Formula  Case  Method  Remark  Result
bare NiAl(110) surface  C atom (bonded to 3 H and N; C-N 1.44 Å) of intact adsorbed Al(NMe2)3, coverage 1.08 per nm²  r2SCAN on r2SCAN+rVV10 geometries  -  ground-state q_Bader(C) 0.39 e
reaction Al(Me-amd)(CH3)2* → Al(CH3)2* + Me-amd* on Rh(111)  Me-amd: N,N'-dimethylacetamidinate  r2SCAN+rVV10//rev-vdW-DF2  the same calculation in rev-vdW-DF2 missed its lab check; the slab's lower magnetic state isn't used  forward barrier Ea,fwd, referenced to the adsorbed reactant 0.38 eV; transition-state energy referenced to the vapor-phase reactant -2.64 eV
an O vacancy near the interface of amorphous Al2O3 on bixbyite In2O3(001)  1.2 Å into the amorphous Al2O3 from interface 1  HISS  one site in one model; shallow levels aren't counted; a lower structure may be missing  thermodynamically stable charge state for all Fermi levels in the gap of bixbyite In₂O₃ 2 e
TiO₂/SiO₂ superlattice (rutile phase, (001) stacking)  5 and 1 cation planes in turn, stress-free, space group C2/m, the ideal rutile cell's axes a ≤ b  DFT-PBEsol  not checked against measurements  lattice parameter a 4.530 Å; b 4.530 Å; cell length c 2.906 Å; cell volume divided by the number of formula units 29.81 Å³; max(abs(α − 90°), abs(β − 90°), abs(γ − 90°)) 0.2 °
polar orthorhombic (Pca21) ZrO2 with Co on 6.25% of the cation sites and compensating vacancies on 3.12% of the O sites  stress-free, one quasi-random Zr30Co2O62 cell, uniform polarization reversal through the tetragonal structure  r2SCAN+rVV10  -  anion switching displacement relative to the cations (mean) 0.497 Å; effective charge of an anion over its travel -1.97 e
gaseous Zr(NEtMe)2  name: bis(ethylmethylamido)zirconium  r2SCAN-D4//ωB97X-D3(BJ)  a ground state's spin is unsure  singlet–triplet electronic energy gap (ET − ES) -0.03 eV
gas-phase reaction AsH2(OH) → AsH + H2O  -  ωB97M(2)//PBE0-D3(BJ)  not checked against measurements  298 K reaction enthalpy 124.5 kJ/mol
gas-phase reaction Pt(CO)3(PF3) → Pt(CO)2(PF3) + CO  -  a collision-limit estimate on CCSD(T)//PBE0-D3(BJ)  not checked against measurements; at the collision or kT/h limit  upper-limit estimate of log10(k∞ / s⁻¹) at T = 300 °C 13.1; upper-limit estimate of log10(k∞ / s⁻¹) at T = 400 °C 13.1